DFT results

We ran r²SCAN on Al1 Au4 Ti3 (space group I4/mmm) and found that its density of states within about 0.2 eV of the Fermi energy is 0.523 states/eV per atom, its degree of spin polarisation around EF is 13.49 % and its largest single-site spin moment (m_max) is 0.820 μ_B.
When the (010) surface of TaW2Mo (space group Immm) (4.5 Å film) is calculated with r²SCAN+SOC, the density of states within about 0.2 eV of the Fermi energy is 1.074 states/eV per atom.
When the (110) surface of Hf1 Te4 (space group P4/mcc) (slab thickness = 13.8 Å) is calculated with r²SCAN, the density of states within about 0.2 eV of the Fermi energy is 0.154 states/eV per atom.
We ran TM on the (100) surface of D022 NbAl₃ (space group I4/mmm) (slab thickness = 9.6 Å) and found that its density of states within about 0.2 eV of the Fermi energy is 0.451 states/eV per atom.
When the (110) surface of Al1 In1 Zr2 (space group P4/mmm) (slab thickness = 4.3 Å) is calculated with PBEsol, the density of states within about 0.2 eV of the Fermi energy is 1.919 states/eV per atom.
We ran PBEsol on a slab model of the (100) surface of C5 Hf4 Ti1 (approx. thickness: 7 Å, orientation: {310} (parent cubic basis), substitution: B for outermost C) and found that its density of states within about 0.2 eV of the Fermi energy is 0.243 states/eV per atom.
We ran HISS on the (100) surface of Au2 Zr1 (space group I4/mmm) (slab thickness = 8.9 Å) and found that its density of states within about 0.2 eV of the Fermi energy is 0.396 states/eV per atom.
We ran PBEsol on a slab model of the (110) surface of Co1 Fe1 (thickness ≈ 8 Å, Mn substituted for the outermost Fe) (remark: doubtful) and found that its density of states within about 0.2 eV of the Fermi energy is 0.790 states/eV per atom.
We ran MS-B86bl on In3 Ir2 Ti1 Zr2 (space group Amm2) and found that its density of states within about 0.2 eV of the Fermi energy is 0.352 states/eV per atom.
When the (110) surface of Ag1 Pd5 Zn4 (space group P4/mmm) (slab thickness = 8.2 Å) is calculated with AM05 (remark: doubtful), the density of states within about 0.2 eV of the Fermi energy is 0.304 states/eV per atom.
When the (010) surface of Ag2AsSe3 (space group Imm2) (12.0 Å film) is calculated with r²SCAN, the density of states within about 0.2 eV of the Fermi energy is 0.395 states/eV per atom.
We ran LDA on a slab model of the (100) surface of In1 Ni2 Sc2 (roughly 7 angstroms thick, using the ordered phase's crystallographic axes, outermost nickel atoms replaced by palladium) and found that its density of states within about 0.2 eV of the Fermi energy is 0.716 states/eV per atom.
When the (101) surface of Ru3 Sc1 Ti2 (space group P4/mmm) (slab thickness = 11.7 Å) is calculated with HISS, the density of states within about 0.2 eV of the Fermi energy is 0.290 states/eV per atom.
We ran r²SCAN on the (010) surface of La3 Ru1 Sn1 (space group P2₁/m) (slab thickness = 7.2 Å) and found that its density of states within about 0.2 eV of the Fermi energy is 0.762 states/eV per atom.
We ran r²SCAN on Ga3 Pd1 Rh2 Sc3 (space group P-62m) (remark: doubtful) and found that its density of states within about 0.2 eV of the Fermi energy is 0.601 states/eV per atom.
We ran TASK on the (001) surface of Cu1 Ge2 Hf2 (space group C2/m) (slab thickness = 8.6 Å) and found that its density of states within about 0.2 eV of the Fermi energy is 0.410 states/eV per atom.